First-principles data

| Formula | System | Functional | Remark | Result |
|---|---|---|---|---|
| C in place of P at the interface of TiN(001) on InP(001) | 1.43×10¹⁴ per cm² | HSE | the reference site may not be converged; an idealized interface; the same calculation in r2SCAN failed its lab check on Si and Ge | segregation energy from bulk InP -0.98 eV |
| (101)-oriented TiSi contact on (001)-oriented silicon, with gallium substituted for silicon at the interface | 1.69×10¹⁴ per cm² | HSE | a nearly equal site gives another shift; an idealized interface; the same calculation in r2SCAN failed its lab check | segregation energy from bulk Si -1.11 eV; segregation energy from bulk TiSi -0.70 eV; transfer energy from bulk Si to bulk TiSi -0.41 eV; electron Schottky barrier height shift, doped minus undoped -0.04 eV |